Simulation summary

- C4N5S3 (P-1): r²SCAN+rVV10 shifted to the HSE06 gap refractive index at 589 nm 3.02
- LiMn2(PO4)2 (P21): r²SCAN+U shifted to the HSE06 gap refractive index at 589 nm 0.98